First-principles data

crystal	space group	system	theory	remark	calculated direct gap Eg,dir [eV]
BeZnGe2As4	I-4	-	GGA-PBEsol	-	0.760
Pb4Se3Te	P21/m	(100) surface, 10.1 Å film	HSE	doubtful: the cells may differ in a second way, such as a distortion that only some of them made, so their differences needn't come from the stated change	1.611
Ca2NCl(11-20) surface	P6_3/mmc	3.6 Å thick	GGA-PBEsol	-	1.108
Ba2AuO2Br	R-3m	(11-20) surface, 4.3 Å film	SCAN+rVV10	-	2.696
RbHS	P21/m	(010) surface, 5.0 Å film	HSE12s	-	4.005
GaAlBi2(11-20) surface	R3m	11.2 Å thick	rev-vdW-DF2	doubtful: the gap is so narrow that the bands may be crossed or inverted	0.083
K2NaScF6	-	(100) film, about 12 Å thick, with Br for the outermost F	r²SCAN	-	4.328
Cs2PdS2(010) surface	Immm	7.4 Å thick	HSE	-	2.127
Pb3Zn2S5(010) surface	C2/m	4.1 Å thick	HSE	-	2.563
orthorhombic CsAgCl2(001) surface	-	11.1 Å thick	revTPSS	-	2.917
Ge5Si	P2_1/m	-	r²SCAN-L	-	0.638
Ga3Al2P2Sb3	Cm	(010) surface, 4.1 Å film	N12-SX	-	2.181
TiRuO3(001) surface	P2_1/m	13.4 Å thick	HSE	-	2.297
Tl2HgSe2(010) surface	Pbam	11.4 Å thick	rev-vdW-DF2	-	1.253
HgZnSe2(010) surface	Cm	6.2 Å thick	HISS	-	2.327
SnHfSe3	P2_1/m	sheet, layer count 2	N12-SX	-	0.765